Simulation summary

| Formula | Symmetry | Case | Functional | Result | experiment |
|---|---|---|---|---|---|
| calcium copper oxide CaCu2O3 | #59 | -1% isotropic strain within the (001) plane | DFT (LDA) | density of states N(E) averaged over approximately E_F ± 0.4 eV 0.275 states/eV per atom | - |
| Zr2NbSnS8 | P2/m | - | LDA (VWN) | density of states N(E) averaged over approximately E_F ± 0.4 eV 0.282 states/eV per atom | - |
| Co-Pd compound CoPd3 | #59 | ↑↑↓↓ spin order | DFT-PBEsol | density of states N(E) averaged over approximately E_F ± 0.4 eV 1.565 states/eV per atom; largest atomic spin magnetic moment 2.089 μB; relative energy vs. the run started with all spins parallel 118.6 meV per Co atom | CoPd3 (phase not stated): ordered moment = 2 μB (for Co, neutron diffraction) |
| strontium titanium iron oxide Sr3TiFe2O9 | #123 | uniaxial strain ∥ [110]: +1.6%, transverse dimensions constant | DFT (r2SCAN) | density of states N(E) averaged over approximately E_F ± 0.4 eV 0.112 states/eV per atom; spin polarization around the Fermi energy 29.21 %; largest atomic spin magnetic moment 3.426 μB; E(ε) − E(0) 2.666 meV per atom; uniaxial normal stress (compression negative) 4.988 GPa | - |
| CaMgY2O8 | Cm | - | DFT-PBEsol | density of states N(E) averaged over approximately E_F ± 0.4 eV 0.742 states/eV per atom | - |
| Co-Mn compound CoMn | #123 | keeping the IrMn lattice | DFT-PBEsol | density of states N(E) averaged over approximately E_F ± 0.4 eV 1.571 states/eV per atom; spin polarization around the Fermi energy -31.22 %; Hill shear modulus 61.18 GPa; Young's modulus (Voigt–Reuss–Hill average) 125.0 GPa; largest atomic spin magnetic moment 2.954 μB; isotropic Poisson ratio (VRH) 0.021 | - |
| tin copper sulfide Sn2Cu5S7 | #5 | - | DFT-PBEsol | density of states N(E) averaged over approximately E_F ± 0.4 eV 0.353 states/eV per atom | - |
| Te3MoO12 | #47 | - | rSCAN | density of states N(E) averaged over approximately E_F ± 0.4 eV 0.216 states/eV per atom | - |
| Mg-Ag-Pb compound Mg5Ag6Pb | #71 | - | hybrid DFT (HSE06) | density of states N(E) averaged over approximately E_F ± 0.4 eV 0.232 states/eV per atom | - |
| VCo4Ga3 | Cmcm | - | r2SCAN+rVV10 | density of states N(E) averaged over approximately E_F ± 0.4 eV 0.486 states/eV per atom; spin polarization around the Fermi energy 42.29 %; largest atomic spin magnetic moment 0.772 μB | - |
| hafnium cobalt germanide HfCo6Ge6 | #191 | -1.6% isotropic strain within the (10-10) plane | r2SCAN+rVV10 | density of states N(E) averaged over approximately E_F ± 0.4 eV 0.550 states/eV per atom | - |
| Mn-Pt-Ni compound MnPt3Ni12 | #123 | - | DFT (r2SCAN) | density of states N(E) averaged over approximately E_F ± 0.4 eV 0.986 states/eV per atom; spin polarization around the Fermi energy -65.84 %; largest atomic spin magnetic moment 3.699 μB | - |